Q: What does PBEsol give for CsGeSb [P3m1] (remark: without LO-TO splitting)?
A: The highest optical phonon frequency at Γ is 204 cm⁻¹.

Task: estimate the r2SCAN result for L12 CrNi₃ [Pm-3m, no. 221] (remark: without LO-TO splitting).
Answer: highest optical phonon frequency at Γ 290 cm⁻¹